{"compound": "tetragonal TlO", "space_group": "I4/mmm", "method": "BEEF-vdW", "formation enthalpy [eV/atom]": -0.63}
{"compound": "hexagonal AgSn2", "space_group": "P63/mmc", "method": "HSE06 hybrid DFT", "formation enthalpy [eV/atom]": 0.15}
{"compound": "orthorhombic AuZn", "space_group": "Pnma", "method": "DFT (PBEsol)", "formation enthalpy [eV/atom]": -0.17, "experiment": "AuZn (Pm-3m): formation enthalpy -46.1 kJ/mol (298 K)"}
{"compound": "tetragonal Hf2ZrInC", "space_group": "P4/mmm", "method": "HSE06 hybrid DFT", "formation enthalpy [eV/atom]": -0.58}
{"compound": "trigonal HfZr5C3N3", "space_group": "P3m1", "method": "MACE-MPA-0 (machine-learned potential)", "formation enthalpy [eV/atom]": -1.24}
{"compound": "NiPtCu8", "space_group": "P4/m", "method": "DFT (PBEsol)", "formation enthalpy [eV/atom]": -0.03}
{"compound": "trigonal CoNi2Al3", "space_group": "P-3m1", "method": "r2SCAN+rVV10", "formation enthalpy [eV/atom]": -0.59}
{"compound": "tetragonal Ga4SiGeSe2", "space_group": "I-4", "method": "PBEsol+D3(BJ)", "formation enthalpy [eV/atom]": -0.21}
{"compound": "ScPt2Ga", "space_group": "P63/mmc", "method": "HSE06 hybrid DFT", "formation enthalpy [eV/atom]": -1.20}
{"compound": "tetragonal Ti2Rh2AsP", "space_group": "P-4m2", "method": "RPA@r2SCAN", "formation enthalpy [eV/atom]": -0.93}
{"compound": "Ti2NbN3", "space_group": "I4/mmm", "method": "DFT-LDA", "formation enthalpy [eV/atom]": -1.93}
{"compound": "trigonal Pb3Hf2SnO9", "space_group": "P3m1", "method": "DFT-LDA", "remark": "doubtful: it includes the strain energy of another functional's geometry", "formation enthalpy [eV/atom]": -2.57}
{"compound": "AuIn2", "space_group": "P4/nmm", "method": "DFT-LDA", "remark": "doubtful: it includes the strain energy of another functional's geometry", "formation enthalpy [eV/atom]": -0.04, "experiment": "AuIn2 (Fm-3m): formation enthalpy -18 kcal/mol (298.15 K)"}
{"compound": "rhombohedral Ge2Si3C2", "space_group": "R3m", "method": "DFT (PBEsol)", "formation enthalpy [eV/atom]": 0.39}
{"compound": "monoclinic BaSrCdTeO6", "space_group": "Cm", "method": "BLYP", "formation enthalpy [eV/atom]": -1.97}
{"compound": "tetragonal BaZn2SiSn", "space_group": "I4mm", "method": "DFT (PBEsol)", "formation enthalpy [eV/atom]": -0.36}
{"compound": "Zn2HgO3", "space_group": "R-3m", "method": "DFT (PBEsol)", "formation enthalpy [eV/atom]": -1.02}
{"compound": "Li2HfP2", "space_group": "P-3m1", "method": "RPA@r2SCAN", "formation enthalpy [eV/atom]": -1.01}
{"compound": "rhombohedral CaGa2As2", "space_group": "R-3m", "method": "DFT-LDA", "formation enthalpy [eV/atom]": -0.66}
{"compound": "trigonal Zn5CdTe6", "space_group": "P31m", "method": "rMS-RPBEl", "formation enthalpy [eV/atom]": -0.43}
{"compound": "cubic ZrIr2In", "space_group": "Fm-3m", "method": "TM", "formation enthalpy [eV/atom]": -0.56}
{"compound": "In3GaS4", "space_group": "Pm", "method": "PET-OMAD-S (machine-learned potential)", "formation enthalpy [eV/atom]": -0.54}
{"compound": "rhombohedral Hf2AuC", "space_group": "R3m", "method": "DFT (PBEsol)", "formation enthalpy [eV/atom]": -0.72}
{"compound": "trigonal Lu2CuAl3", "space_group": "P3m1", "method": "r2SCAN meta-GGA", "formation enthalpy [eV/atom]": -0.46}